DFT results

Q: What does r²SCAN+D4 give for Ge19 S22 (Amm2)?
A: The volumetric mass density is 3.43 g/cm³ and the E_compound − E_competing phases is 31 meV/atom.